Simulation summary

| crystal | symmetry | theory | m_e* (DOS) [m_e] | CB effective density of states at 300 K [per cm³] | ΔE to next CB [eV] | hole effective mass m_p* [m_e] | valence band DOS mass [m_e] | N_V (300 K) [per cm³] |
|---|---|---|---|---|---|---|---|---|
| RbNaCd2Br6 | R3, no. 146 | r2SCAN+rVV10 | 0.33 | 4.8e+18 | 3.10 | 1.6 | 5.6 | 3.3e+20 |